{"compound": "H-decorated O vacancy near the interface of amorphous HfO2 on amorphous In2O3", "system": "0.6 Å from interface 1 on the amorphous In2O3 side", "method": "HISS", "remark": "one site in one model; a metastable level in HSE06; the glass itself may hold the carrier; the passivant doesn't stay bonded at the defect; the same calculation in HSE06 missed its lab check", "ε(+2/+1) − E_VBM, a-In2O3 [eV]": 2.06}